Calculated properties

rhombohedral As<sub>3</sub>Be<sub>3</sub>Gd [R-3] by DFT (r2SCAN) => nearest neighbours (Be–As) 2.29 Å, nearest neighbours (Gd–As) 2.88 Å
K5Ce2(SO4)6·H2O [Cc] by r2SCAN+U => nearest neighbours (H–O) 0.97 Å, nearest neighbours (S–O) 1.45 Å, nearest neighbours (Ce–O) 2.39 Å, nearest neighbours (K–O) 2.65 Å
orthorhombic Au<sub>4</sub>La<sub>3</sub>Zn<sub>4</sub> [Immm] by DFT (r2SCAN) => nearest neighbours (Au–Zn) 2.66 Å, nearest neighbours (La–Au) 3.13 Å
cubic F<sub>6</sub>K<sub>2</sub>RhTl [Fm-3m] by DFT (r2SCAN) => nearest neighbours (Rh–F) 1.98 Å, nearest neighbours (Tl–F) 2.53 Å, nearest neighbours (K–F) 3.21 Å